* InP(100)-(2×2), ending in P dimers with one H each, surface P atom (bonded to P and 2 In; level with the surface's top heavy atom; one of 4 alike): r2SCAN+rVV10 bond length P-P 2.24 Å, shortest bond length P-In 2.56 Å, longest bond length P-In 2.57 Å